When PbCu2SiTe4 (space group I222, No. 23) is calculated with r2SCAN, the theoretical minimum direct band gap is 0.253 eV. We ran MS2 on indium selenoiodide (InSeI) (space group P3m1, No. 156) (cell parameters taken from InSeBr) and found that its theoretical minimum direct band gap is 2.164 eV. When bismuth monosulfide (BiS) (space group C2/m, No. 12) is calculated with r2SCAN+D3(BJ), the density of states N(E) averaged over approximately EF ± 0.2 eV is 0.140 states/eV per atom. When Sr2ZrPt3Sb4 (space group P-4m2, No. 115) is calculated with r2SCAN, the lattice parameter along the a axis is 4.614 angstrom, the c-axis length is 11.45 angstrom, the D_calc is 9.119 g/cc, the mean nearest-neighbor separation is 2.883 angstrom, the minimum first-shell distance around Pt is 2.683 angstrom and the longest Pt–X distance (X = first-shell neighbor) is 2.833 angstrom.